Simulation summary

| Compound | Symmetry | Case | Method | Remark | Result |
|---|---|---|---|---|---|
| an extra Sb atom in amorphous La2O3 | - | charge +3, mean over cells' lowest sites | r2SCAN | a learned potential made the glass | Bader charge of Sb 1.78 e; net spin moment 0.0 μB |
| β-Si3N4(0001) with 6.0 NH2 and 6.0 NH per nm² | - | Sb atom (in C4H10O2Sb; bonded to 2 O, and to N of the surface) of the adsorbed product of the step N-H* + Sb(OEt)3 → N-Sb(OEt)2* + EtOH, coverage 0.67 per nm² | r²SCAN on r²SCAN+rVV10 geometries | the product may have lower forms; less sure, as electrons probably drifted into a level that the hole pulls down | Bader charge of Sb (with the core hole, counting its charge) 2.09 e; adsorbate's gain of Bader electrons with the core hole (which overstates the charge transfer) 0.32 |
| N1 Zr1 | Fm3̄m, No. 225 | Sbᵢ diffusion | r2SCAN | - | Bader charge of Sb (at the transition state) 0.02 e; magnetic moment of Sb (at the transition state) 0 μB; relaxation volume (at the transition state) 36.8 Å³; shortest Sb-N distance (at the transition state) 2.02 Å; shortest Sb-Zr distance (at the transition state) 2.43 Å |
| Ru1 Ti1 | Pm3̄m, No. 221 | antimony diffusion by exchange with a vacancy, replacing ruthenium, with a ruthenium-site vacancy as its partner | r2SCAN | a structure wasn't relaxed in its final electronic state | Bader charge of Sb (at the transition state) -1.04 e; magnetic moment of Sb (at the transition state) 0 μB; relaxation volume (at the transition state) 9.5 Å³; shortest Sb-Ti distance (at the transition state) 2.74 Å; shortest Sb-Ru distance (at the transition state) 3.01 Å |